DFT results

We ran RPBE at r²SCAN's lattice on substitutional O on the C site adjacent to substitutional O on the C site (O_C–O_C) in 3C-CSi in F-43m (3C host, defect with charge +2 and Cs point-group symmetry) and found that its avg. O–Si separation (3 Si neighbours, O of the defect nearer to its closest Si) is 1.818 angstrom and its average O–Si bond length (3 bonds) for the defect O atom farther from its nearest Si is 1.873 angstrom.